Task: estimate the DFT-PBEsol result for the m-HfO2(110) surface (t_film = 3.6 Å).
Answer: surface energy 1.2 J/m²

Q: What does DFT-PBEsol give for a neutral vacancy on the Ti sublattice in TiCu3S4 (space group No. 215) (32-atom host supercell, chemical potentials taken from the elemental phases)?
A: The formation energy is 5.4 eV.

Q: What does DFT-PBEsol give for ordered Ba0.5Sr0.5Ca2P2 (space group No. 12) (remark: doubtful: it relaxed to a cell whose proportions differ from the given one's by over 8%)?
A: The longitudinal speed of sound in a polycrystal is 5.030 km/s, the transverse speed of sound in a polycrystal is 2.823 km/s and the elastic Debye temperature is 304.9 K.

Q: What does DFT (r2SCAN) give for the TiPdAl(10-10) surface (space group No. 194) (t_film = 7.7 Å)?
A: The mean distance to the nearest neighbour is 2.528 Å, the distance between the film's outermost nuclei is 6.355 Å and the shortest distance between two atoms is 2.461 Å.